transition-state theory with Eckart tunneling on r²SCAN-D4//ωB97X-D3(BJ) run on gas-phase reaction MoH2Cp2 + Si(NH2)4 → MoH2(NH2)Cp + Si(NH2)3(cyclo[CHCHCHCHCH]), second reactant: a molecular model of an amino group; surface modeled: silicon nitride (remark: not checked against measurements; another of the model's groups binds in the highest saddle, which may lie too low; a lower saddle may exist) finished: log₁₀ of the rate coefficient in cm³ molecule⁻¹ s⁻¹ at 100 °C in the high-pressure limit = -48.8, log₁₀ of the rate coefficient in cm³ molecule⁻¹ s⁻¹ at 200 °C in the high-pressure limit = -41.9, log₁₀ of the rate coefficient in cm³ molecule⁻¹ s⁻¹ at 300 °C in the high-pressure limit = -37.3, log₁₀ of the rate coefficient in cm³ molecule⁻¹ s⁻¹ at 400 °C in the high-pressure limit = -34.1
transition-state theory with Eckart tunneling on ωB97M-V//ωB97X-D3(BJ) run on the gas-phase protolysis Al(CH3)2Cl + (CH3)3CNH2 → Al((CH3)3CNH)(CH3)Cl + CH4 (remark: this method missed its lab check on rates) finished: log₁₀ of the rate coefficient in cm³ molecule⁻¹ s⁻¹ at 100 °C in the high-pressure limit = -17.3, log₁₀ of the rate coefficient in cm³ molecule⁻¹ s⁻¹ at 200 °C in the high-pressure limit = -17.0, log₁₀ of the rate coefficient in cm³ molecule⁻¹ s⁻¹ at 300 °C in the high-pressure limit = -16.8, log₁₀ of the rate coefficient in cm³ molecule⁻¹ s⁻¹ at 400 °C in the high-pressure limit = -16.5
transition-state theory with Eckart tunneling on PBE0-D3(BJ)//ωB97X-D3(BJ) run on gas-phase reaction W(NH2)Cl4 + NH3 → W(NH2)2Cl3 + HCl (remark: the same calculation in ωB97M-V missed its lab check on rates; strong spin-orbit coupling is left out) finished: log₁₀ of the rate coefficient in cm³ molecule⁻¹ s⁻¹ at 100 °C in the high-pressure limit = -17.3, log₁₀ of the rate coefficient in cm³ molecule⁻¹ s⁻¹ at 200 °C in the high-pressure limit = -16.5, log₁₀ of the rate coefficient in cm³ molecule⁻¹ s⁻¹ at 300 °C in the high-pressure limit = -15.9, log₁₀ of the rate coefficient in cm³ molecule⁻¹ s⁻¹ at 400 °C in the high-pressure limit = -15.5
transition-state theory with Eckart tunneling on ωB97M-V//ωB97X-D3(BJ) (ωB97X-V for some structures) run on gas-phase protolysis Ru(CH3)Cp(CO)2 + HCl → Ru(CH3)Cl(CO)2 + CpH (remark: this method missed its lab check on rates; part of the path wasn't followed, so the barrier may be higher) finished: log₁₀ of the rate coefficient in cm³ molecule⁻¹ s⁻¹ at 100 °C in the high-pressure limit = -31.5, log₁₀ of the rate coefficient in cm³ molecule⁻¹ s⁻¹ at 200 °C in the high-pressure limit = -27.5, log₁₀ of the rate coefficient in cm³ molecule⁻¹ s⁻¹ at 300 °C in the high-pressure limit = -24.8, log₁₀ of the rate coefficient in cm³ molecule⁻¹ s⁻¹ at 400 °C in the high-pressure limit = -23.0
transition-state theory with Eckart tunneling on r²SCAN-D4//ωB97X-D3(BJ) run on gas-phase reaction AlF3 + PH3 → Al(PH2)F2 + HF (remark: the same calculation in ωB97M-V missed its lab check on rates) finished: log₁₀ of the rate coefficient in cm³ molecule⁻¹ s⁻¹ at 100 °C in the high-pressure limit = -25.9, log₁₀ of the rate coefficient in cm³ molecule⁻¹ s⁻¹ at 200 °C in the high-pressure limit = -22.3, log₁₀ of the rate coefficient in cm³ molecule⁻¹ s⁻¹ at 300 °C in the high-pressure limit = -20.1, log₁₀ of the rate coefficient in cm³ molecule⁻¹ s⁻¹ at 400 °C in the high-pressure limit = -18.8
transition-state theory with Eckart tunneling on PW6B95-D3(BJ)//ωB97X-D3(BJ) run on gas-phase reaction SiF3OCH3 + CH3OH → SiF2(OCH3)2 + HF (remark: the same calculation in ωB97M-V missed its lab check on rates) finished: log₁₀ of the rate coefficient in cm³ molecule⁻¹ s⁻¹ at 100 °C in the high-pressure limit = -26.2, log₁₀ of the rate coefficient in cm³ molecule⁻¹ s⁻¹ at 200 °C in the high-pressure limit = -23.8, log₁₀ of the rate coefficient in cm³ molecule⁻¹ s⁻¹ at 300 °C in the high-pressure limit = -22.2, log₁₀ of the rate coefficient in cm³ molecule⁻¹ s⁻¹ at 400 °C in the high-pressure limit = -21.1
transition-state theory with Eckart tunneling on PW6B95-D3(BJ)//ωB97X-D3(BJ) run on gas-phase reaction SiH2ClOCH3 + CH3OH → SiH2(OCH3)2 + HCl (remark: the same calculation in ωB97M-V missed its lab check on rates; part of the path wasn't followed, so the barrier may be higher) finished: log₁₀ of the rate coefficient in cm³ molecule⁻¹ s⁻¹ at 100 °C in the high-pressure limit = -21.9, log₁₀ of the rate coefficient in cm³ molecule⁻¹ s⁻¹ at 200 °C in the high-pressure limit = -20.4, log₁₀ of the rate coefficient in cm³ molecule⁻¹ s⁻¹ at 300 °C in the high-pressure limit = -19.4, log₁₀ of the rate coefficient in cm³ molecule⁻¹ s⁻¹ at 400 °C in the high-pressure limit = -18.7
transition-state theory with Eckart tunneling on PW6B95-D3(BJ)//ωB97X-D3(BJ) run on gas-phase ligand exchange between RuCl4 and SiH2I2 to form RuCl3I and SiH2ClI (remark: not checked against measurements; a ground state's spin is unsure; part of the path wasn't followed, so the barrier may be higher) finished: log₁₀ of the rate coefficient in cm³ molecule⁻¹ s⁻¹ at 100 °C in the high-pressure limit = -23.0, log₁₀ of the rate coefficient in cm³ molecule⁻¹ s⁻¹ at 200 °C in the high-pressure limit = -21.3, log₁₀ of the rate coefficient in cm³ molecule⁻¹ s⁻¹ at 300 °C in the high-pressure limit = -20.1, log₁₀ of the rate coefficient in cm³ molecule⁻¹ s⁻¹ at 400 °C in the high-pressure limit = -19.3
transition-state theory with Eckart tunneling on r²SCAN-D4//ωB97X-D3(BJ) run on gas-phase reaction CrO2Cl2 + CH3OH → CrO2(CH3O)Cl + HCl (remark: the same calculation in ωB97M-V missed its lab check on rates) finished: log₁₀ of the rate coefficient in cm³ molecule⁻¹ s⁻¹ at 100 °C in the high-pressure limit = -20.2, log₁₀ of the rate coefficient in cm³ molecule⁻¹ s⁻¹ at 200 °C in the high-pressure limit = -18.9, log₁₀ of the rate coefficient in cm³ molecule⁻¹ s⁻¹ at 300 °C in the high-pressure limit = -18.1, log₁₀ of the rate coefficient in cm³ molecule⁻¹ s⁻¹ at 400 °C in the high-pressure limit = -17.4
transition-state theory with Eckart tunneling on PW6B95-D3(BJ)//ωB97X-D3(BJ) run on the gas-phase protolysis MoCp2Cl2 + HI → MoCp2ClI + HCl (remark: the same calculation in ωB97M-V missed its lab check on rates; spin-contaminated) finished: log₁₀ of the rate coefficient in cm³ molecule⁻¹ s⁻¹ at 100 °C in the high-pressure limit = -23.5, log₁₀ of the rate coefficient in cm³ molecule⁻¹ s⁻¹ at 200 °C in the high-pressure limit = -21.4, log₁₀ of the rate coefficient in cm³ molecule⁻¹ s⁻¹ at 300 °C in the high-pressure limit = -20.1, log₁₀ of the rate coefficient in cm³ molecule⁻¹ s⁻¹ at 400 °C in the high-pressure limit = -19.2
transition-state theory with Eckart tunneling on ωB97M-V//ωB97X-D3(BJ) run on the gas-phase oxidative addition RuH2(PF3)3 + SiH2Cl2 → RuH2(SiH2Cl)Cl(PF3)3 (remark: this method missed its lab check on rates; overstated, as the saddle lies below the reactants; may be far slower at low pressure) finished: log₁₀ of the rate coefficient in cm³ molecule⁻¹ s⁻¹ at 100 °C in the high-pressure limit = -12.9, log₁₀ of the rate coefficient in cm³ molecule⁻¹ s⁻¹ at 200 °C in the high-pressure limit = -13.6, log₁₀ of the rate coefficient in cm³ molecule⁻¹ s⁻¹ at 300 °C in the high-pressure limit = -14.1, log₁₀ of the rate coefficient in cm³ molecule⁻¹ s⁻¹ at 400 °C in the high-pressure limit = -14.4
transition-state theory with Eckart tunneling on PW6B95-D3(BJ)//ωB97X-D3(BJ) run on protonolysis reaction HfCl4 + (CH3)2NNH2 → Hf(CH3N(CH3)NH)Cl3 + HCl in the gas phase (remark: the same calculation in ωB97M-V missed its lab check on rates) finished: log₁₀ of the rate coefficient in cm³ molecule⁻¹ s⁻¹ at 100 °C in the high-pressure limit = -16.9, log₁₀ of the rate coefficient in cm³ molecule⁻¹ s⁻¹ at 200 °C in the high-pressure limit = -16.5, log₁₀ of the rate coefficient in cm³ molecule⁻¹ s⁻¹ at 300 °C in the high-pressure limit = -16.1, log₁₀ of the rate coefficient in cm³ molecule⁻¹ s⁻¹ at 400 °C in the high-pressure limit = -15.9
transition-state theory with Eckart tunneling on PW6B95-D3(BJ)//ωB97X-D3(BJ) run on the gas-phase protolysis Al(CH3)2Cl + H2O2 → Al(CH3)(OOH)Cl + CH4 (remark: the same calculation in ωB97M-V missed its lab check on rates) finished: log₁₀ of the rate coefficient in cm³ molecule⁻¹ s⁻¹ at 100 °C in the high-pressure limit = -14.7, log₁₀ of the rate coefficient in cm³ molecule⁻¹ s⁻¹ at 200 °C in the high-pressure limit = -14.6, log₁₀ of the rate coefficient in cm³ molecule⁻¹ s⁻¹ at 300 °C in the high-pressure limit = -14.5, log₁₀ of the rate coefficient in cm³ molecule⁻¹ s⁻¹ at 400 °C in the high-pressure limit = -14.4
transition-state theory with Eckart tunneling on ωB97M-V//ωB97X-D3(BJ) run on gas-phase ligand exchange between SnCl4 and Ga(CH3)3 to form Sn(CH3)Cl3 and Ga(CH3)2Cl (remark: not checked against measurements) finished: log₁₀ of the rate coefficient in cm³ molecule⁻¹ s⁻¹ at 100 °C in the high-pressure limit = -17.7, log₁₀ of the rate coefficient in cm³ molecule⁻¹ s⁻¹ at 200 °C in the high-pressure limit = -17.1, log₁₀ of the rate coefficient in cm³ molecule⁻¹ s⁻¹ at 300 °C in the high-pressure limit = -16.7, log₁₀ of the rate coefficient in cm³ molecule⁻¹ s⁻¹ at 400 °C in the high-pressure limit = -16.3
transition-state theory with Eckart tunneling on PBE0-D3(BJ)//ωB97X-D3(BJ) run on gas-phase conversion of Ti(CH3)Cl3 to Ti(SiHCl2)(CH3)Cl2 via silylation by SiH2Cl2 with release of HCl (remark: not checked against measurements) finished: log₁₀ of the rate coefficient in cm³ molecule⁻¹ s⁻¹ at 100 °C in the high-pressure limit = -38.8, log₁₀ of the rate coefficient in cm³ molecule⁻¹ s⁻¹ at 200 °C in the high-pressure limit = -33.8, log₁₀ of the rate coefficient in cm³ molecule⁻¹ s⁻¹ at 300 °C in the high-pressure limit = -30.5, log₁₀ of the rate coefficient in cm³ molecule⁻¹ s⁻¹ at 400 °C in the high-pressure limit = -28.2
transition-state theory with Eckart tunneling on r²SCAN-D4//ωB97X-D3(BJ) run on gas-phase conversion of RuCl4 to Ru(SiHCl2)Cl3 via silylation by SiH2Cl2 with release of HCl (remark: not checked against measurements; a ground state's spin is unsure; part of the path wasn't followed, so the barrier may be higher; needs a change of spin, so may be far slower; a path in another spin may be far faster) finished: log10(k_∞/cm³ molecule⁻¹ s⁻¹) at 100 °C on the singlet surface = -23.9, log10(k_∞/cm³ molecule⁻¹ s⁻¹) at 200 °C on the singlet surface = -21.8, log10(k_∞/cm³ molecule⁻¹ s⁻¹) at 300 °C on the singlet surface = -20.5, log10(k_∞/cm³ molecule⁻¹ s⁻¹) at 400 °C on the singlet surface = -19.5
transition-state theory with Eckart tunneling on ωB97M-V//ωB97X-D3(BJ) run on gas-phase reaction Ti(NH2)3F + NH3 → Ti(NH2)4 + HF (remark: this method missed its lab check on rates) finished: log₁₀ of the rate coefficient in cm³ molecule⁻¹ s⁻¹ at 100 °C in the high-pressure limit = -25.7, log₁₀ of the rate coefficient in cm³ molecule⁻¹ s⁻¹ at 200 °C in the high-pressure limit = -22.4, log₁₀ of the rate coefficient in cm³ molecule⁻¹ s⁻¹ at 300 °C in the high-pressure limit = -20.7, log₁₀ of the rate coefficient in cm³ molecule⁻¹ s⁻¹ at 400 °C in the high-pressure limit = -19.5
transition-state theory with Eckart tunneling on r²SCAN-D4//ωB97X-D3(BJ) run on formation of ZrF3 and GeH3F from ZrF4 and GeH3 via gas-phase abstraction (remark: not checked against measurements) finished: log₁₀ of the rate coefficient in cm³ molecule⁻¹ s⁻¹ at 100 °C in the high-pressure limit = -27.1, log₁₀ of the rate coefficient in cm³ molecule⁻¹ s⁻¹ at 200 °C in the high-pressure limit = -23.3, log₁₀ of the rate coefficient in cm³ molecule⁻¹ s⁻¹ at 300 °C in the high-pressure limit = -21.0, log₁₀ of the rate coefficient in cm³ molecule⁻¹ s⁻¹ at 400 °C in the high-pressure limit = -19.5
transition-state theory with Eckart tunneling on r²SCAN-D4//ωB97X-D3(BJ) run on protonolysis reaction MoF5 + HN(CH3)2 → Mo(N(CH3)2)F4 + HF in the gas phase (remark: the same calculation in ωB97M-V missed its lab check on rates; overstated, as the saddle lies below the reactants) finished: log₁₀ of the rate coefficient in cm³ molecule⁻¹ s⁻¹ at 100 °C in the high-pressure limit = -12.6, log₁₀ of the rate coefficient in cm³ molecule⁻¹ s⁻¹ at 200 °C in the high-pressure limit = -13.1, log₁₀ of the rate coefficient in cm³ molecule⁻¹ s⁻¹ at 300 °C in the high-pressure limit = -13.3, log₁₀ of the rate coefficient in cm³ molecule⁻¹ s⁻¹ at 400 °C in the high-pressure limit = -13.5
transition-state theory with Eckart tunneling on PW6B95-D3(BJ)//ωB97X-D3(BJ) run on gas-phase ligand exchange between GaH2(CH3) and SiH4 to form GaH3 and SiH3CH3 (remark: not checked against measurements) finished: log₁₀ of the rate coefficient in cm³ molecule⁻¹ s⁻¹ at 100 °C in the high-pressure limit = -28.9, log₁₀ of the rate coefficient in cm³ molecule⁻¹ s⁻¹ at 200 °C in the high-pressure limit = -25.6, log₁₀ of the rate coefficient in cm³ molecule⁻¹ s⁻¹ at 300 °C in the high-pressure limit = -23.4, log₁₀ of the rate coefficient in cm³ molecule⁻¹ s⁻¹ at 400 °C in the high-pressure limit = -21.9
transition-state theory with Eckart tunneling on r²SCAN-D4//ωB97X-D3(BJ) run on gas-phase reaction SnCl2 + HI → SnClI + HCl (remark: the same calculation in ωB97M-V missed its lab check on rates; overstated, as the saddle lies below the reactants) finished: log₁₀ of the rate coefficient in cm³ molecule⁻¹ s⁻¹ at 100 °C in the high-pressure limit = -9.8, log₁₀ of the rate coefficient in cm³ molecule⁻¹ s⁻¹ at 200 °C in the high-pressure limit = -10.3, log₁₀ of the rate coefficient in cm³ molecule⁻¹ s⁻¹ at 300 °C in the high-pressure limit = -10.7, log₁₀ of the rate coefficient in cm³ molecule⁻¹ s⁻¹ at 400 °C in the high-pressure limit = -11.0
transition-state theory with Eckart tunneling on PBE0-D3(BJ)//ωB97X-D3(BJ) run on gas-phase reaction HfCp2Cl2 + cyclo[OSiH2OSiH2OSiH2] → Hf(OSiH2OSiH2OSiH2(cyclo[CHCHCHCHCH]))CpCl2, second reactant: a molecular model of a siloxane ring of three Si; surface modeled: silica (remark: not checked against measurements; another of the model's groups binds in the highest saddle, which may lie too low) finished: log₁₀ of the rate coefficient in cm³ molecule⁻¹ s⁻¹ at 100 °C in the high-pressure limit = -36.5, log₁₀ of the rate coefficient in cm³ molecule⁻¹ s⁻¹ at 200 °C in the high-pressure limit = -32.2, log₁₀ of the rate coefficient in cm³ molecule⁻¹ s⁻¹ at 300 °C in the high-pressure limit = -29.4, log₁₀ of the rate coefficient in cm³ molecule⁻¹ s⁻¹ at 400 °C in the high-pressure limit = -27.3
transition-state theory with Eckart tunneling on r²SCAN-D4//ωB97X-D3(BJ) run on gas-phase ligand exchange between Pt(CH3)2(CO)2 and AlH3 to form PtH(CH3)(CO)2 and AlH2(CH3) (remark: not checked against measurements; a lower saddle may exist; overstated, as the saddle lies below the reactants) finished: log₁₀ of the rate coefficient in cm³ molecule⁻¹ s⁻¹ at 100 °C in the high-pressure limit = -9.8, log₁₀ of the rate coefficient in cm³ molecule⁻¹ s⁻¹ at 200 °C in the high-pressure limit = -10.6, log₁₀ of the rate coefficient in cm³ molecule⁻¹ s⁻¹ at 300 °C in the high-pressure limit = -11.1, log₁₀ of the rate coefficient in cm³ molecule⁻¹ s⁻¹ at 400 °C in the high-pressure limit = -11.4
transition-state theory with Eckart tunneling on CCSD(T)//ωB97X-D3(BJ) run on the gas-phase protolysis Al(CH3O)(CH3)Cl + CH3OH → Al(CH3O)2Cl + CH4 (remark: the same calculation in ωB97M-V missed its lab check on rates; overstated, as the saddle lies below the reactants) finished: log₁₀ of the rate coefficient in cm³ molecule⁻¹ s⁻¹ at 100 °C in the high-pressure limit = -13.6, log₁₀ of the rate coefficient in cm³ molecule⁻¹ s⁻¹ at 200 °C in the high-pressure limit = -13.8, log₁₀ of the rate coefficient in cm³ molecule⁻¹ s⁻¹ at 300 °C in the high-pressure limit = -13.9, log₁₀ of the rate coefficient in cm³ molecule⁻¹ s⁻¹ at 400 °C in the high-pressure limit = -14.0